formula; space group; theory; electron effective mass m* [mₑ]
SnIn₂ZnP₄; I4̄2m; r²SCAN; 0.09